DFT results

- Mo(110) with adsorbed CHCN: rev-vdW-DF2 shortest adsorbate-to-substrate C–Mo bond distance 2.16 Å, shortest adsorbate-to-substrate N–Mo bond distance 2.10 Å, intra-adsorbate C–H bond length 1.10 Å, internal C-C bond length of the adsorbate 1.45 Å, intra-adsorbate C–N bond length 1.36 Å
- CH2C(CH)CH2/β-Mo2N(001) (mixed Mo/N termination): rev-vdW-DF2 (remark: the program warned about an electronic state) shortest adsorbate-to-substrate C–Mo bond distance 2.15 Å, shortest adsorbate-to-substrate H–Mo bond distance 2.04 Å, r_max(C–H), adsorbate-internal bonds 1.17 Å, length of the longest C-C bond within the adsorbed species 1.46 Å
- CH2NC adsorbate on Mo5Si3(110), Si-terminated: rev-vdW-DF2 shortest adsorbate-to-substrate C–Mo bond distance 2.11 Å, r_max(C–N), adsorbate-internal bonds 1.27 Å, intra-adsorbate C–H bond length 1.09 Å